Simulation summary

Bi1 Ge2 Sb1 Se5 [Cm] was studied in PBEsol, where its min. optical phonon freq. at Γ (imag. as negative) equals -37.22 cm^-1.

Au8 Nb1 V1 [Cmmm] was studied in r²SCAN, where its unit-cell edge length a equals 4.109 Å, its b-axis length equals 20.43 Å, its unit-cell edge length c equals 4.110 Å, its theoretical density equals 16.55 g/cc and its average distance from each atom to its closest neighbor equals 2.855 Å.

Ba3 Se5 Si1 [I4/mcm] was studied in PBEsol, where its electron effective mass m* equals 0.50 m_e.

ordered VGe0.25Sn0.75 [P-43m] was studied in mBEEF (remark: not the ground state), where its formation energy equals 1.05 eV/atom.

Ca3 Cd1 O4 [Pmmm] (-1.5% biaxial strain in the (001) plane) was studied in HSE06, where its calculated band gap equals 3.74 eV.

Hf3S4Te2 [C2/m] was studied in rVV10, where its unit-cell edge length a equals 15.21 Å, its b-axis length equals 3.739 Å, its unit-cell edge length c equals 8.906 Å, its theoretical density equals 6.321 g/cc, its average distance from each atom to its closest neighbor equals 2.617 Å and its β (conventional cell) equals 107.6 deg.

L12-ordered CoPd3 was studied in PBEsol, where its net magnetic moment μ equals 0.78 Bohr magnetons per atom. In the lab, CoPd3 (phase not stated) shows a saturation moment per atom of 0.84 μB.

Ag2 Ge1 Hg1 Te4 [I-42m] was studied in r²SCAN (remark: without LO-TO splitting), where its maximum zone-center phonon frequency (no LO-TO splitting) equals 218 cm^-1.

Ba1 Cu2 Sr1 Zn2 [P-3m1] was studied in PET-OMAD-S (machine-learned potential), where its formation energy equals -0.09 eV/atom.

B2 ScAl was studied in WC, where its calculated band gap equals 0.00 eV.

CoAl3 [Cmcm] was studied in EAM (force field), where its Hill shear modulus equals 42.60 GPa, its Hill-averaged Young's modulus equals 111.3 GPa, its νH equals 0.306, its longitudinal sound speed in the polycrystalline material equals 6.313 km s⁻¹, its transverse wave speed cT in a polycrystalline solid equals 3.337 km s⁻¹ and its Debye temperature from elastic constants equals 448.6 K.

B1 In2 P3 [I-4m2] (+3% uniaxial strain along [001]) was studied in r²SCAN, where its strain energy Es equals 6.904 meV atom⁻¹ and its σ_uniaxial (tensile > 0) equals 3.765 GPa.

Within PBEsol, As1 Cu3 S4 [P-43m] (at 0.5 GPa) (remark: without LO-TO splitting) is found to have a maximum zone-center phonon frequency (no LO-TO splitting) of 334 cm^-1.

Cu2 Ta1 [P6/mmm] was studied in EAM (force field) (remark: without LO-TO splitting), where its maximum zone-center phonon frequency (no LO-TO splitting) equals 247 cm^-1.

Within r²SCAN, Al3 As2 Ga1 N2 [P3m1] is found to have a formation energy of -0.47 eV/atom.

Within LDA, chalcopyrite ZnSnP2 is found to have a calculated smallest direct gap of 0.663 eV. In the lab, ZnSnP2 (I-42d) shows a band gap of 1.62 eV.

As1 B1 Si2 [I-42d] (+0.75% biaxial strain in the (001) plane) was studied in PBEsol, where its strain energy Es equals 1.198 meV atom⁻¹ and its mean in-plane stress (negative in compression) equals 1.587 GPa.

Within WC, TaZrCrRu [P4mm] is found to have a density of electronic states g(E) within roughly 0.2 eV on either side of the Fermi level of 0.739 states/eV per atom, an average Fermi velocity of 3.787 10⁵ m/s, a degree of spin polarisation around EF of -9.94 % and a largest local spin magnetic moment μ_spin of 0.563 μ_B.

Ge1 Mg6 O8 [Fm-3m] was studied in PET-OMat-S (machine-learned potential), where its min. optical phonon freq. at Γ (imag. as negative) equals 196.8 cm^-1, its Tr(κL)/3 at 300 K equals 11.80 W m⁻¹ K⁻¹ and its directionally averaged lattice thermal conductivity at 300 K without isotope scattering equals 12.08 W m⁻¹ K⁻¹.

Hf2SnS3Se3 [P3m1] (-1.5% biaxial strain in the (0001) plane) was studied in HSE06+D3(BJ), where its calculated smallest direct gap equals 1.928 eV, its strain energy Es equals 5.668 meV atom⁻¹ and its mean in-plane stress (negative in compression) equals -2.692 GPa.

Within PET-MAD-S 1.6 (machine-learned potential), ordered K0.4Na0.6H [C2/m] is found to have a min. optical phonon freq. at Γ (imag. as negative) of 86.44 cm^-1.

Al2InGaAsSb3 [Amm2] (on the lattice of Al2InGaPSb3) was studied in r²SCAN, where its min. optical phonon freq. at Γ (imag. as negative) equals 32.63 cm^-1.

Within r2SCAN+rVV10, Au1 Sn1 [P21/m] is found to have a density of electronic states g(E) within roughly 0.2 eV on either side of the Fermi level of 0.410 states/eV per atom and an average Fermi velocity of 10.36 10⁵ m/s.

Within PBEsol, GaAlNP [R3m] (-0.5% biaxial strain in the (0001) plane) (remark: without LO-TO splitting) is found to have a maximum zone-center phonon frequency (no LO-TO splitting) of 667 cm^-1.

Ni1 P4 Ru4 Zn3 [P-43m] was studied in HSE06 (remark: doubtful), where its density of electronic states g(E) within roughly 0.4 eV on either side of the Fermi level equals 0.428 states/eV per atom.

ordered Sn0.5Ge0.5Se2 [C2] (-1% uniaxial strain along [100]) was studied in r²SCAN, where its min. optical phonon freq. at Γ (imag. as negative) equals 50.23 cm^-1.

Within PET-OMAD-S (machine-learned potential), Na3InI3Cl3 [P1] is found to have a formation energy of -1.29 eV/atom.

Within B3PW91, GaAl2As3 [Imm2] (at 3 GPa) is found to have a calculated band gap of 2.45 eV.

NbMoN [P4/nmm] was studied in r2SCAN+rVV10, where its formation energy equals -0.95 eV/atom.

ordered Cs0.5K0.5Br [R-3m] was studied in PBEsol, where its average volume per atom equals 40.5 Å3/atom.

Within PET-OMat-S (machine-learned potential), ordered Sr0.75Ca0.25Sb2 [Cm] is found to have an incompressibility of 31 GPa.

WFe5 [P-62m] was studied in PBEsol, where its theoretical density equals 11.82 g/cc, its average distance from each atom to its closest neighbor equals 2.438 Å, its unit-cell edge length a equals 4.356 Å, its unit-cell edge length c equals 3.959 Å and its avg. NN distance at the Fe site (12 neighbors) equals 2.481 Å.